Calculated properties

formula  space group  functional  shear elastic modulus [GPa]  modulus of elasticity in tension [GPa]
Ni5AsSe2  I4/mmm  r²SCAN+rVV10  30  77
Ni5Co2  C2/c  r2SCAN  90  238
ScInS3  I41/amd  r2SCAN  24  64
RhNi7O16  P-3m1  r²SCAN+U+rVV10  51  127
Ta3SiC  Cmcm  r2SCAN  134  343
Rb2InGe4As7  Cm  r2SCAN  15  36
Zn2Na2Si2O7  Ama2  r²SCAN+rVV10  42  105
AlCo4Fe3  P4/mmm  r2SCAN  122  304
Y4SeS3  P63/mmc  r2SCAN  48  124
Ni3Ta2Si Laves phase  -  r2SCAN  131  333
CaDyZn17  R3m  r2SCAN  56  139
In2Zn3O6  P1  r2SCAN  46  124
AgP15  P-1  r²SCAN+rVV10  22  54
Ir5Mn3  Cmmm  r2SCAN  157  389
Pt8Te  I4/mmm  r2SCAN  46  129
InNb4C2  Cmcm  r2SCAN  88  232
PbSnS3  Pnma  r²SCAN+rVV10  23  57
Ni8V  I4/mmm  r2SCAN  105  273
Ag3SiTe4  I-42m  r2SCAN  10  27
Ti5NbRh6  Immm  r2SCAN  78  208
AlCu5Pd4  P-1  r2SCAN  55  148
MoTi3B4  Pm  r2SCAN  205  480
Sc2MgHg  Fm-3m  r2SCAN  37  93
NiSr6Ba2  Fm-3m  PBEsol  7  19